DFT-r2SCAN predicts that Sb-substituted R3m InGaZnO4 (Zn-site fraction 4%, dopant density 4.9×10²⁰ cm⁻³) (layered Ga/Zn ordering, periodically repeated neutral impurities of Cs symmetry, r2SCAN lattice of the pure host crystal, spin-orbit coupling not included) (remark: not checked against measurements) has a computed ⟨E⟩ − E_VBM of the Sb s gap level of 1.22 eV, a computed bottom of the Sb s level in the gap, above the valence band edge of 1.17 eV, a computed E_top − E_VBM of the Sb s in-gap band of 1.25 eV, an occupation of the in-gap Sb s state of 100 % and a Sb share of the in-gap Sb s level of 28 %.